P-on-In defect near the interface of Al2O3 on an In-terminated InP(001) substrate, 8.6 Å into the InP from interface 2, the lower cation-terminated (001) face of InP against Al2O3, at a site bonded to 4 P by HSE (remark: one site in one model; this method missed its lab check; includes rebonding) → defect transition level above the valence band of InP for charge +1 → 0, without lattice relaxation after the transition 1.30 eV, E_rel (q: +1 → 0, after the vertical transition) 0.25 eV, mass-weighted distortion ΔQ (+1/0) 9.8 amu^½ Å